Computed values

Calculations on BaAsO2I (space group Ama2) with r2SCAN+rVV10 yield a computed minimum direct band gap of 3.47 eV. Calculations on TlIrBr6 (space group R-3) with HSE06 hybrid DFT yield a computed minimum direct band gap of 0.50 eV. Calculations on La2WO6 (space group P2_12_12_1) with r2SCAN meta-GGA yield a computed minimum direct band gap of 3.77 eV. Calculations on AlSbTe (space group Pnma) with HSE06 hybrid DFT yield a computed minimum direct band gap of 1.60 eV.